DFT results

1. Fe3Si4 (space group C2/m): r2SCAN+SOC magnetic anisotropy constant K 0.11 MJ/m³, magnetic anisotropy energy (MAE) 0.021 meV per magnetic atom
2. AuNiS₂ (space group R3̄m, #166), 197Au Mössbauer spectrum: r2SCAN quadrupole splitting ΔE_Q of Au -4.81 mm/s, zz component of the Au electric-field-gradient tensor in its principal axis system -45.3 ×10²¹ V/m², η_Q(Au) 0.00
3. Ba₁.₁₂₅Sr₁.₈₇₅GeO (space group Pnma, #62), random alloy: HSE06 calculated band gap 0.61 eV
4. BBr₂O₃RbZn₂ (space group R32, #155), 300 K: r2SCAN lattice contribution to the thermal conductivity along a within one grain of size 100 nm 1.2 W/m·K, κ_L along b in a single 100 nm grain 1.2 W/m·K, lattice thermal conductivity along the c axis within a single 100 nm grain 0.63 W/m·K
5. Sr₂GeO₄ (strontium orthogermanate) (space group Pna2₁, #33), native O interstitial, optimal growth conditions for forming the defect: r2SCAN with HSE06 band edges (remark: further charges may be stable) ΔE_f(q = +2) with the Fermi energy at the VBM 0.58 eV
6. CdO (space group P3m1), holes: HSE06+SOC thermopower at room temperature for a doping level of 1e+18 cm⁻³ 612 μV K⁻¹, thermopower at room temperature for a doping level of 1e+19 cm⁻³ 415 μV K⁻¹, thermopower at room temperature for a doping level of 1e+20 cm⁻³ 228 μV K⁻¹, thermopower at room temperature for a doping level of 1e+21 cm⁻³ 88 μV K⁻¹
7. PdAuBi2 (space group P-3m1): r2SCAN modulus of the gold nuclear quadrupole coupling e²Qq/h 234 MHz, position of the highest-frequency peak in the gold NQR spectrum 117 MHz, zz component of the Bi electric-field-gradient tensor in its principal axis system 0.74 ×10²¹ V/m², modulus of the bismuth nuclear quadrupole coupling e²Qq/h 7.53 MHz, position of the highest-frequency peak in the bismuth NQR spectrum 1.25 MHz
8. IrRh₃Y₂ (space group R3̄m, #166), 193Ir Mössbauer spectrum: r2SCAN quadrupole splitting ΔE_Q of Ir -2.61 mm/s, zz component of the Ir electric-field-gradient tensor in its principal axis system -16.9 ×10²¹ V/m², η_Q(Ir) 0.00
9. As₂Cu₃Na₃ (space group R3̄m, #166): r2SCAN shifted to the HSE06 gap direct absorption onset at α = 10 μm⁻¹ 1.80 eV, direct optical absorption coefficient α at λ = 589 nm 41 per μm
10. CoNi₂PtSc₄ (space group R3̄m, #166): r2SCAN η_Q(Pt) 0.00
11. Ir₂RuW₃ (space group P4/mmm, #123), 193Ir Mössbauer spectrum: r2SCAN quadrupole splitting ΔE_Q of Ir -0.48 mm/s, zz component of the Ir electric-field-gradient tensor in its principal axis system -3.11 ×10²¹ V/m², η_Q(Ir) 0.00
12. InTi₃Zn₂ (space group P4/mmm, #123): r2SCAN Neel temperature 186 K, Weiss constant θ 187 K, maximum magnon velocity 13 km/s